With PET-OMat-S (machine-learned potential), we obtain for the titanium niobium nitride Ti4NbN5 (I4/m) a formation energy from the elements of -1.61 eV/atom.